Crystal & Space group & System & Method & Remark & Result \\
\hline
Ca6Pd2Ge & P-62m & (10-10) surface, 6.7 Å film & r²SCAN & - & workfunction 2.55 eV \\
InSnS$_{2}$Br & P2$_{1}$/m & 2D sheet, 1 layer & WC & - & computed bandgap 1.67 eV \\
Fe-Rh-Ni compound FeRh$_{4}$Ni & Pm & - & PBEsol+DMFT & - & largest local d moment surviving at long times in the paramagnet 2.501 μB; maximum instantaneous local moment of a d shell 2.796 μB \\
Zr5N2 & P-1 & Hf substituting for Zr (site 2 of 3), 1 in 20 & r2SCAN+SOC & doubtful: it includes the strain energy of another functional's geometry & substitutional energy 0.01 eV \\